H-terminated Si(100)-(2×1) (one H per dimer atom) vs. a-SiO2 (4.1 OH/nm²), initial uptake of (benzene)(1,3-cyclohexadiene)ruthenium with no inhibitor, precursor at 10 Pa by transition-state theory on r²SCAN+rVV10 (no better than guessing on published processes) (remark: this method missed its lab check on sticking probabilities; first steps on ideal surfaces, not a film's selectivity; one patch of a glass that a learned potential made; the limits are for a further step that takes 1 s or no time; the slab has a lower form; this approach missed its lab check on selectivity; uptake on H-terminated Si may be too low; uptake on SiO2 may be too low) -> log10 relative uptake rate (H-terminated Si vs. SiO2, 150 °C, lower limit) -12.6, log10 relative uptake rate (H-terminated Si vs. SiO2, 250 °C, lower limit) -12.6, log10 relative uptake rate (H-terminated Si vs. SiO2, 350 °C, lower limit) -10.6, upper limit at 150 °C of log10(uptake rate on H-terminated Si / uptake rate on SiO2) -5.0, upper limit at 250 °C of log10(uptake rate on H-terminated Si / uptake rate on SiO2) -1.3, upper limit at 350 °C of log10(uptake rate on H-terminated Si / uptake rate on SiO2) 1.3